{"formula": "NbTaInLiN4", "sg": "F222, No. 22", "xc": "DFT-PBE", "calculated energy gap [eV]": 0.00}